Within scalar-relativistic r²SCAN, a pair of neutral O and Hg atoms in vacuum (b = 0 trajectory on the lowest electronic state found, as a function of relative translational energy) (remark: not checked against measurements) is found to have a minimum approach distance at an energy of 1000 eV of 0.4982 Å and a minimum approach distance at an energy of 3000 eV of 0.336 Å.

Si-site Au (Au_Si) in quartz (SiO2) (P3221, No. 154) (charge -2, spin 1/2, about C1 symmetry, nucleus: Au with 4 O at 1.97 to 2.38 Å, part of the defect and with the most spin) was studied in DD-PBE0 on HSE06 geometries, where its net spin within the atom's Voronoi cell equals 0.661 electrons.

Within r²SCAN, an unsupported 0.66-nm-thick nanosheet with (100) faces, made of CoSi (P213, No. 198) (12 atomic layers thick, Co/Si termination on both sides, each cut 0.87 Å above the adjacent Co/Si layer, ordered H adsorption on the top side at a coverage of 5.2 atoms/nm²) (remark: not checked against measurements; magnetic here, unlike the bulk, perhaps spuriously) is found to have an adsorption energy per H atom relative to ½ H2 (negative = bound, no ZPE) of -0.32 eV.

Within ωB97M-V/SMD//B3LYP-D4, Ge–H bond cleavage in the germanium cluster model GeH2(GeH3)-H by OH⁻ in aqueous solution (with 3 extra water molecules treated explicitly, 1 mol L⁻¹ etchant, direct pathway involving no adduct) (remark: this method missed its lab check; the change with temperature is unreliable; rough, as its top isn't a saddle; ωB97M-V's barriers for Ge and SiGe are far above those from measured etch rates) is found to have an activation free energy at 80 °C (largest rise from the reactants or any earlier minimum) of 133.8 kJ/mol and a log10 of the pseudo-first-order Eyring rate constant per bond in s⁻¹ at 80 °C and 1 mol/L etchant of -6.9.